DFT results

## orthorhombic Al<sub>7</sub>Cu<sub>3</sub>Ni<sub>4</sub> (Amm2), Zn<sub>Ni</sub> defect (site 3 of 4), 12.5% Zn-doped
DFT (r2SCAN) results
density of states within about 0.4 eV of the Fermi level: 0.272 states/eV per atom

## rhombohedral HfSeH<sub>2</sub> (R-3m), nanosheet, number of layers: 2
HSE06+D3 results
calculated smallest direct gap: 1.606 eV
hole mass (harmonic mean over directions): 0.440 m_e

## monoclinic NbSe<sub>2</sub>Br<sub>2</sub> (C2/m), Te<sub>Se</sub> defect (site 1 of 2), substituted fraction x = 1/20
rVV10 results
calculated widest gap near the Fermi level: 0.498 eV
calculated gap between filled and empty levels: 0.498 eV

## trigonal GaRbSbH (P3m1), (11-20) slab, film 10.9 angstroms in thickness
DFT (r2SCAN) results
electron affinity: 2.5 eV